{"compound": "rock salt ZrN", "system": "-1.6% biaxial strain in the (111) plane", "method": "AM05", "remark": "without LO-TO splitting", "ω_max(Γ) [cm⁻¹]": 518}
{"compound": "Ca4 Ge1 Te5", "space_group": "I4", "method": "r2SCAN meta-GGA", "remark": "without LO-TO splitting", "ω_max(Γ) [cm⁻¹]": 184}
{"compound": "As1 Cd2 I1", "space_group": "I-42d", "method": "HISS", "remark": "without LO-TO splitting", "ω_max(Γ) [cm⁻¹]": 254}
{"compound": "Al1 H5 Tl2", "space_group": "P4/mmm", "method": "DFT (PBEsol)", "remark": "without LO-TO splitting", "ω_max(Γ) [cm⁻¹]": 1431}